Calculated properties

We ran DFT (r2SCAN) on pyrochlore Y2Mn2O7 and found that its bulk modulus B is 211 GPa.

When Mg2Ir5B2As (space group P4/mbm) is calculated with DFT (r2SCAN), the bulk modulus B is 231 GPa.

When InGaSe3 (space group P61) is calculated with r2SCAN+rVV10, the bulk modulus B is 33 GPa.

When CeNiRu2B2 (space group Cmmm) is calculated with DFT (r2SCAN), the bulk modulus B is 214 GPa.

When Y2Mo4O15 (space group P21/c) is calculated with DFT (r2SCAN), the bulk modulus B is 47 GPa.

When MnFe7(PO4)8 (space group Pm) is calculated with r2SCAN+U, the bulk modulus B is 60 GPa.

When Mg2CrGa3 (space group Cmcm) is calculated with DFT (r2SCAN), the bulk modulus B is 70 GPa.

When Sc2BC2 (space group I4/mmm) is calculated with DFT (r2SCAN), the bulk modulus B is 147 GPa.

We ran r2SCAN+rVV10 on AgAl5O8 (space group F-43m) and found that its bulk modulus B is 204 GPa.

We ran DFT (r2SCAN) on AlMoO3 (space group P21/m) and found that its bulk modulus B is 148 GPa.

When Dy3Pt7Ge4 (space group C2/m) is calculated with DFT (r2SCAN), the bulk modulus B is 155 GPa.

When InHf4N3 (space group P63/mmc) is calculated with DFT (LDA), the bulk modulus B is 214 GPa.

We ran DFT (r2SCAN) on YIrGe2 (space group Immm) and found that its bulk modulus B is 134 GPa.

We ran DFT (r2SCAN) on BaCu2In5 (space group Immm) and found that its bulk modulus B is 55 GPa.

We ran r2SCAN+rVV10 on 1T-HfTe2 (space group P-3m1) and found that its bulk modulus B is 27 GPa.

We ran r2SCAN+rVV10 on BiInS2 (space group P21/m) and found that its bulk modulus B is 47 GPa.